formula & system & method & remark & result \\
\hline
interstitial H near the interface of amorphous Al2O3 on β-Ga2O3(-201) & 0.2 Å into the β-Ga2O3 from interface 1, bonded to 1 O at charge +1, bonded to 3 Al at charge -1, Fermi level at the VBM of β-Ga2O3, against H2 molecules & HISS & one site in one model; not checked against measurements & formation energy (q = 0) 2.84 eV; formation energy (q = -1) 6.22 eV \\
O_i point defect near the interface of a-HfO$_2$ on a-In$_3$GaZn$_2$O$_8$ & 0.5 Å into the amorphous In3GaZn2O8 from interface 2, bonded to 1 Hf + 1 O + 2 Zn at charge 0, bonded to 2 Hf + 1 Zn at charge -2, Fermi level at the VBM of amorphous In3GaZn2O8, against O2 molecules & r²SCAN & one site in one model; not checked against measurements & formation energy (q = 0) 0.69 eV \\
AlClI$_3$ on the Al-terminated (110) surface of D0₂₃ ZrAl$_3$ & - & rev-vdW-DF2 & this method missed its lab check; some starts fell apart, so it may be short-lived & formation energy referenced to solid Al and gas-phase HCl, HI and H$_2$ -5.99 eV \\
interstitial H near the interface of amorphous La2O3 on amorphous HfO2 & 0.7 Å into the amorphous La2O3 from interface 1, bonded to 1 O at charge +1, bonded to 1 Hf + 2 La at charge -1, Fermi level at the VBM of amorphous La2O3, against H2 molecules & HSE & one site in one model; not converged with the cell's size; not checked against measurements & formation energy (q = -1) 3.39 eV \\
F on O's site in amorphous In-Ga-Zn oxide (In:Ga:Zn = 2:3:1) & at an O site originally bonded to Ga at 1.86 Å, Ga at 1.87 Å, In at 2.30 Å, Fermi level at the conduction band minimum, against ½F2 and ½O2 & r²SCAN & a learned potential made the glass; not checked against measurements; one site in one model; includes a lasting rearrangement of the glass & defect formation energy, q = +1 -0.94 eV \\
CF$_3$CO_ads on iridium (100) & - & optB88-vdW//rev-vdW-DF2 & the same calculation in rev-vdW-DF2 missed its lab check & formation energy referenced to gas-phase H$_2$O, CH$_4$, HF and H$_2$ 3.04 eV \\
an O vacancy near the interface of HfO2/SiO2 on Si(001) & 0.1 Å into the amorphous HfO2 from interface 3, the second interface of SiO2 with HfO2, at a site bonded to 2 Hf + 1 Si, Fermi level at the VBM of Si, against O2 molecules & HSE & one site in one model; a lower structure may be missing; not checked against measurements & formation energy (q = +2) 5.32 eV \\
HCOO on the (321) surface of molybdenum precovered with 3.6 N(CH$_3$)$_2$ species per nm² & periodic surface cell of 1.11 square nanometres & r2SCAN+rVV10//rev-vdW-DF2 & the same calculation in rev-vdW-DF2 missed its lab check on clean surfaces & ΔE$_{form}$ with H$_2$O, CH$_4$ and H$_2$ gases as the energy reference -0.15 eV; ΔΔE_ads vs. clean surface (positive = weaker binding) 0.24 eV \\